Computed values

PBEsol run on Ta2Zr5 (space group I4/mmm) finished: computed electronic band gap = 0.00 eV
r2SCAN run on orthorhombic ZnBaOSe (space group Cmcm, #63), lattice parameters set to BaZnOS values finished: computed electronic band gap = 2.35 eV
B3PW91 run on orthorhombic Zr3N2O3 (space group Cmcm, #63) finished: computed electronic band gap = 4.39 eV
PBEsol run on tetragonal Ni2ZrSi2 (space group I4/mmm, #139) finished: computed electronic band gap = 0.00 eV